DFT results

1. Sc₂LuAlO₆ (R3, #146): DFT-PBE direction-averaged hole mass mh (harmonic mean) 1.966 m_0, Hill-averaged shear modulus GH 81.43 GPa, Young's modulus E in the Hill approximation 211.8 GPa, elastic tensor component C11 312.9 GPa, elastic tensor component C12 146.9 GPa